GGA-PBEsol predicts that tetragonal Mo2PbCaO8 in I-4, #82 has a low-frequency dielectric constant of 16.7.

PBEsol+SOC gives FeCuAl in P4/nmm (spins parallel) a magnetization M of 0.64 Bohr magnetons per atom.

HSE06+D3 gives rhombohedral CBrAs in R3m, #160 ((0001) biaxial strain, ε_∥ = -1.5%, ε_⊥ = 0) an electron band mass of 1.13 m_e.

WC gives orthorhombic CdAu2SiS4 in Pmn21, #31 a computed minimum direct band gap of 1.673 eV.

HSE06 predicts that RuAg in Pm-3m has a mean atomic volume of 15.2 Å3/atom.

GGA-PBEsol gives Hg2STe in I-42d a C44 of 22.54 GPa, a Poisson's ratio (Hill) of 0.367, a longitudinal wave velocity of the polycrystalline aggregate of 2.973 km/s, a S-wave velocity of the polycrystalline material of 1.364 km/s and a Θ_D (elastic) of 147.7 K.

PBE0-1/3 gives tetragonal SnGe2SiS8 in P-4, #81 (same cell size and shape as SnGe2SiSe8) a strong-absorption onset (α = 10 μm⁻¹) of 4.868 eV, an optical reflectivity at a wavelength of 589 nm of 14.45 %, a refractive index n (λ = 589 nm) of 2.227, a k at 589 nm of 0.000, a refractive index n (λ = 193 nm) of 2.979 and a k at 193 nm of 0.841.

HSE06+D3(BJ) predicts that monoclinic CuOF in C2/m, #12 has a computed bandgap of 0.00 eV.

rVV10 predicts that C6H6Al2F2O4 in P-1 has a minimum optical phonon frequency ω_min at the Γ point (imaginary modes negative) of 62.16 1/cm.

rev-vdW-DF2 gives orthorhombic CTe2 in Pnma, #62 a direction-averaged hole mass m_h (harmonic mean) of 0.755 m_e.

rev-vdW-DF2 predicts that hexagonal Ga2Co2S5 in P63/mmc, #194 has an average DOS within approximately ±0.4 eV of the Fermi level of 0.418 states/eV per atom, a spin polarisation in the vicinity of the Fermi level of 8.89 % and a highest spin magnetic moment among all atomic sites of 0.690 μ_B.

r²SCAN gives Sr2CaGa2P4 in P1 (+1% uniaxial strain along [100]) a direction-averaged hole mass m_h (harmonic mean) of 0.356 m_e.